[LAK on r²SCAN geometries] amorphous Ga-Zn oxide (Ga:Zn = 5:1), Ga atom (bonded to 4 O at 1.83 to 1.90 Å), defect-free, quenched sample 1 (remark: such values missed their lab check; a learned potential made the glass): ⁷¹Ga quadrupole coupling C_Q (eQV_zz/h) = 17.3 MHz
[HSE06-D3(BJ)//r²SCAN+rVV10 with a ωB97M-V cluster correction] otherwise Cl-terminated Si(001)-(2×1), reaction GeH3CH3(g) → GeH2CH3* + H* (dissociative adsorption) at the two atoms of one dimer (bare Si and bare Si), surface cell area 2.36 nm² (remark: not checked against measurements): E_ads before reaction (negative = bound) = -0.89 eV, ΔE_rxn from the separated reactants to the product = -2.73 eV
[r²SCAN-D4//ωB97X-D3(BJ)] gas-phase ion-pair formation e⁻ + InH(OEt) → InH⁻ + OEt⁺ (rearranged) + e⁻ (remark: not checked against measurements): thermochemical threshold E_th(0 K) = 7.85 eV
[transition-state theory on HSE06-D3(BJ)//r²SCAN+rVV10] NH2/NH-terminated β-Si3N4(0001) (6.0 NH2/nm², 6.0 NH/nm²), etch step (*N)2(*NH)SiCl + HF(g) → (*N)2SiClF···*NH2 (HF adding across the Si-N back bond (to *NH)), 1.50 nm² supercell (remark: r2SCAN+rVV10 missed its lab check on barriers): log base 10 of the number of barrier crossings per second per open site from the gas at 250 °C and 1 Torr = -7.4, log base 10 of the number of barrier crossings per second per open site from the gas at 600 °C and 1 Torr = -3.5, log10 of the rate constant in s⁻¹ for reaction from the adsorbed state at 25 °C = -16.1, log10 of the rate constant in s⁻¹ for reaction from the adsorbed state at 250 °C = -3.9, log10 of the rate constant in s⁻¹ for reaction from the adsorbed state at 600 °C = 2.6
[r²SCAN] amorphous In-Ga-Zn oxide (In:Ga:Zn = 1:2:1), In atom (bonded to 6 O; 2.53 Å from the defect) at interstitial H (charge -1; as a hydroxyl; nearest metals Ga at 2.4 Å, In at 2.5 Å, Ga at 2.8 Å, Ga at 2.9 Å and In at 3.0 Å) (remark: not checked against measurements; a learned potential made the glass; it may ionize in a larger cell; metals trap two of the electrons, and in HSE06 such forms are almost never as stable as charge +1; includes a lasting rearrangement of the glass; without the cell's charged background, about 0.2 eV higher per unit of positive charge; with the core hole its sign may differ): In 1s binding energy shift in the initial-state approximation, relative to the In mean in the pristine film = -0.17 eV, ΔE_B(In 1s, initial state) with respect to the same site in the defect-free cell = -0.13 eV
[ωB97M-V/SMD//B3LYP-D4] first intermediate in the aqueous cleavage of the Sn-O bond of Sn(OH)3-OSn(OH)3 (a cluster model of SnO2) by HO2⁻ (keeping its O-O bond), 3 further explicit waters, etchant at 1 mol/L, a path on which the metal first binds the new group; at this point: with the bond whole and a new group other than water on the metal: Sn-O Wiberg bond order (bond to the leaving group) = 0.40, IAO partial charge of the central Sn = 1.93 e, IAO-derived partial atomic charge on the O being displaced = -0.87 e
[B3LYP-D4/C-PCM with no outer waters] uncharged aqueous species [WF6(H2O)], capped trigonal prismatic, singlet: length of the shortest W–F bond = 1.871 angstrom, longest W–F bond distance = 1.890 angstrom, W–O_w bond distance = 2.204 angstrom
[ωB97X-D3(BJ)] gaseous GaH3(PH3)⁻, doublet, rearranged, anion of: trihydrido(phosphine)gallium: closest Ga-H distance = 1.611 angstrom, interatomic distance d(Ga-P) = 3.631 angstrom
[GGA-PBEsol] TiC (Fm-3m), randomly placed N atoms on C sites, 12.0 per 100 lattice sites, or 24% of the C sites: crystal density = 5.13 g/cm³, volume dilatation referred to a perfect lattice of as many sites (uncertain by no less than 0.5 percentage points) = -1.5 %
[DD-RSH-CAM] alpha-antimony telluride, molybdenum atom occupying an antimony lattice site: distance between Mo and its nearest neighbor Te in the 0 charge state = 2.82 angstrom, off-center displacement of Mo (charge state 0) = 0.26 angstrom
[ωB97M-V//ωB97X-D3(BJ)] gaseous CCl2, name: dichloromethylene: ionization energy without geometry relaxation = 10.02 eV, IP_ad = 9.16 eV, EA_ad = 1.53 eV
[HSE] 4H-silicon carbide (P6_3mc), pair made of a boron atom occupying a carbon lattice site and a boron atom occupying a carbon lattice site, energetically preferred configuration in each charge state (remark: not checked against measurements): lowest eigenvalue of the elastic dipole tensor in charge state 0 (positive for lattice expansion) = -6.9 eV, intermediate principal elastic dipole component, charge 0 (sign convention: positive = expansive) = 21.3 eV, P_1 in the 0 charge state (elastic dipole principal values ordered P_1 ≥ P_2 ≥ P_3, positive for dilatation of the crystal) = 22.5 eV
[r²SCAN+rVV10] polar orthorhombic (Pca21) ZrO2 with Y on 12.5% of the cation sites and compensating vacancies on 3.12% of the O sites, (111) film at 0% biaxial strain, one quasi-random Zr28Y4O62 cell, single domain, axis 1 the long one and 3 along the polarization as counted from fluorite (remark: not checked against measurements; a more distorted form of the stress-free polar phase is lower): piezoelectric strain coefficient d33,f of a clamped thin film, normal to the film plane = -0.49 pm/V
[harmonic transition-state theory on r²SCAN+rVV10//rev-vdW-DF2] reaction Al(N(CH3)2)(C2H5)2* → Al(N(CH3)2)(C2H5)* + C2H5* on Al/Sc-terminated Al3Sc(111) (remark: the same calculation in rev-vdW-DF2 missed its lab check on barriers): log10(k_f/s⁻¹) at 200 °C = 7.8, log10(k_f/s⁻¹) at 300 °C = 8.7, log10(k_f/s⁻¹) at 400 °C = 9.3, log10 of the site-normalized backward rate constant in s⁻¹ at unit coverages, 300 °C = 6.1, common logarithm of the reaction probability per molecule striking the surface from the gas at 300 °C = 0.0
[RPBE ΔSCF on r²SCAN+rVV10 geometries] clean Ru(0001) surface, F atom (bonded to 3 Ru of the surface; one of 3 alike) of reacted ClF3 (split into Cl (on Ru) and 3 × F (on Ru)), θ = 0.99 nm⁻² (remark: its lab check passed, but had no case like this; other products may be lower): binding energy E_b of the fluorine 1s level with respect to the Fermi energy after calibration to one experimental line = 683.21 eV
[HSE06 on r²SCAN geometries] amorphous In-Ga-Zn oxide (In:Ga:Zn = 1:1:2), O atom (bonded to 2 In and 2 Zn; 3.69 Å from the defect) at interstitial H (charge +1; as a hydroxyl; nearest metals Zn at 2.3 Å, In at 2.6 Å, In at 2.8 Å, Ga at 2.8 Å and Zn at 3.3 Å) (remark: such values missed their lab check; a learned potential made the glass; the sign means little, as η is near 1): ¹⁷O C_Q = 1.96 MHz